Calculated properties

We ran GGA-PBEsol on perovskite ZrBaS3 (Pnma, no. 62) ((100) in-plane biaxial strain of +3%, no out-of-plane cell relaxation) and found that its min. optical phonon freq. at Γ (imag. as negative) is 39.82 cm-1.